Simulation summary

crystal & space group & theory & remark & result \\
\hline
cubic MoSi & P213 & GGA-PBEsol & - & density of states within about 0.2 eV of the Fermi level 0.668 states/eV per atom \\
Hf3TiRh4Bi4 & P-43m & AM05 & - & hole mass (harmonic mean over directions) 0.348 m_e; shear modulus (Hill average) 53.71 GPa; Young's modulus (Hill average) 142.8 GPa; elastic constant C11 215.1 GPa; elastic constant C12 101.8 GPa \\
monoclinic Pb3S2BrCl & Cm & HSE & - & formation energy -0.81 eV per atom \\
orthorhombic NiY2Ge & Amm2 & GGA-PBEsol & - & density of states within about 0.2 eV of the Fermi level 0.705 states/eV per atom; mean Fermi velocity 2.589 10⁵ m/s; shear modulus (Hill average) 39.77 GPa; Young's modulus (Hill average) 103.0 GPa; Poisson's ratio (Hill average) 0.295; longitudinal speed of sound in a polycrystal 4.729 km/s \\
monoclinic YLaKRbO4 & P2/m & WC & - & volume 17.4 Å³ per atom \\
In3Ga2Bi2 & C2/m & r²SCAN & doubtful: it relaxed to a cell whose proportions differ from the given one's by over 8% & formation energy 0.06 eV per atom \\
orthorhombic GaInCd2Ag4 & Cmmm & BEEF-vdW & - & formation energy 0.00 eV per atom \\
tetragonal TiCo2Si2 & I4/mmm & GGA-PBEsol & - & resistivity times mean free path, ρλ (in the basal plane) 14.57 10⁻¹⁶ Ω m²; resistivity times mean free path, ρλ (along c) 7.374 10⁻¹⁶ Ω m²; Poisson's ratio (Hill average) 0.286; longitudinal speed of sound in a polycrystal 7.431 km/s; transverse speed of sound in a polycrystal 4.069 km/s; elastic Debye temperature 582.6 K \\
BeCu2Cl4 & I-42m & GFN1-xTB (tight binding) & - & lowest optical phonon at the zone centre (negative if imaginary) 77.60 cm⁻¹ \\
monoclinic Zn4Au4InMgBa2 & C2/m & optPBE-vdW & doubtful: it includes the strain energy of another functional's geometry & formation energy -0.49 eV per atom \\
W3MoC2Si2 & P3m1 & r²SCAN & - & density of states within about 0.2 eV of the Fermi level 0.506 states/eV per atom \\
Sn2Te3 & P-3m1 & r²SCAN+rVV10 & without LO-TO splitting & highest zone-center phonon 171 cm⁻¹ \\